Simulation summary

When GaN with 15% AlN, doped with 10^16.2 cm⁻³ Mg, grown at 1050 °C with anion share 0.9 and 10^−2 bar of hydrogen, annealed at 800 °C is calculated with VASP (PBEsol) (remark: hydrogen from H2 or its compound with the anion, whichever gives it the lower chemical potential), the acceptor transition level relative to the VBM is 0.223 eV.
When AlN:Mg (N_Mg = 10^16 cm⁻³, T_growth = 1300 °C, anion share = 1) is calculated with VASP (PBEsol with hybrid band edges), the acceptor transition level relative to the VBM is 1.22 eV.
We ran our DFT code (r²SCAN) on Ga2O3 grown in a hydrogen ambient (10^0 bar, 700 °C, anion share 1) with Mg at a doping level of 10^15.6 cm⁻³ and given a post-growth anneal at 700 °C (remark: hydrogen from H2 or its compound with the anion, whichever gives it the lower chemical potential) and found that its acceptor transition level relative to the VBM is 0.385 eV.
When Si grown at 1200 °C and doped with B to 10^20.3 cm⁻³ is calculated with HSE (25% exact exchange in Si, 33% in Ge), the acceptor transition level relative to the VBM is 0.0283 eV.
When GaP:Be (N_Be = 10^18.3 cm⁻³, T_growth = 900 °C, anion share = 0) is calculated with HSE (33% exact exchange) defect calculations, the acceptor transition level relative to the VBM is 0.0392 eV.
We ran HSE06 with charged-cell correction on WSe2, doped with 10^19.6 cm⁻³ Nb, grown at 1100 °C with anion share 0.3 and found that its acceptor transition level relative to the VBM is 0.139 eV.
When a 4H-SiC crystal grown at 2200 °C (anion share 1) with Ga incorporated at 10^20 cm⁻³ is calculated with VASP (PBEsol with hybrid band edges), the acceptor transition level relative to the VBM is 0.454 eV, the log₁₀ of the solubility C_sol in cm⁻³ is 19.47 and the dopant chemical potential relative to saturation is 0.422 eV.
When ZnO doped to 10^20.3 cm⁻³ with lithium and grown at 1300 °C in 10^0 bar of hydrogen with the anion chemical potential a fraction 1 of the way from the anion-poor to the anion-rich limit is calculated with VASP (PBEsol with hybrid band edges) (remark: hydrogen from H2 or its compound with the anion, whichever gives it the lower chemical potential), the acceptor transition level relative to the VBM is 0.400 eV.